DFT results

Calculations on ZrTiAs2 (P-3m1, #164) with PET-OMat-S (machine-learned potential) (remark: without LO-TO splitting) yield a highest zone-center phonon of 255 cm-1. With GFN1-xTB (tight binding), we obtain for Ga3Al2As4Sb (R3m, #160) (remark: without LO-TO splitting) a highest zone-center phonon of 342 cm-1. Calculations on Rb2TlTaSe4 (I-42m, #121) with DFT (PBEsol) (remark: without LO-TO splitting) yield a highest zone-center phonon of 271 cm-1. Calculations on TiVMoCu (F-43m, #216) with DFT (PBEsol) (remark: without LO-TO splitting) yield a highest zone-center phonon of 256 cm-1. With DFT (r2SCAN), we obtain for MoO3 (P63) (remark: without LO-TO splitting) a highest zone-center phonon of 986 cm-1. When MoO3 (Pnma) is measured, the highest zone-centre phonon is 996 cm⁻¹ (298 K, b_u Mo-O stretch, infrared). Calculations on MgTiN2 (I4_1/amd, #141) with DFT (r2SCAN) (remark: without LO-TO splitting) yield a highest zone-center phonon of 605 cm-1. Calculations on NaGeCl3 (R3c) (+1.5% biaxial strain in the (0001) plane) with DFT (PBEsol) (remark: without LO-TO splitting) yield a highest zone-center phonon of 291 cm-1. With PET-OMat-S (machine-learned potential), we obtain for Fe2As2O7 (C2/m, #12) (constrained to the Fe2P2O7 lattice) (remark: doubtful: it relaxed to a cell whose proportions differ from the given one's by over 8%; without LO-TO splitting) a highest zone-center phonon of 1008 cm-1. With PET-OMat-S (machine-learned potential), we obtain for Al3BP3As (Pmm2, #25) (remark: without LO-TO splitting) a highest zone-center phonon of 635 cm-1. Calculations on carbon diselenide (C222_1, #20) with DFT (r2SCAN) (remark: without LO-TO splitting) yield a highest zone-center phonon of 662 cm-1. Calculations on Na2CdPbS2Se2 (Fmm2, #42) with DFT (r2SCAN) (remark: without LO-TO splitting) yield a highest zone-center phonon of 288 cm-1. Calculations on VMnGa (I4mm, #107) (uniaxial [001] strain of +1.5%, laterally clamped) with DFT (PBEsol) (remark: without LO-TO splitting) yield a highest zone-center phonon of 343 cm-1.